| compound | symmetry | case | theory | remark | quadrupole coupling eQVzz/h of ²⁷Al [MHz] | net spin on the atom (in its Voronoi cell) [electrons] |
|---|---|---|---|---|---|---|
| α-alumina | R-3c | P substitutional on Al (P_Al), charge +1, spin 1/2, about C3 symmetry, nucleus: Al with 6 O at 1.83 to 1.97 Å, 3.67 Å from the atom with the most spin, mean of 3 alike | r2SCAN on HSE06 geometries | this charge is never the stable one | -2.63 | 0.003 |
| aluminum nitride (AlN) | - | Al-on-N antisite defect (Al_N), charge +3, spin 1/2, about C1 symmetry, nucleus: Al with 4 N at 1.84 to 1.90 Å, 4.57 Å from the atom with the most spin | PBEsol on HSE06 geometries | this charge is never the stable one | -5.24 | 0.009 |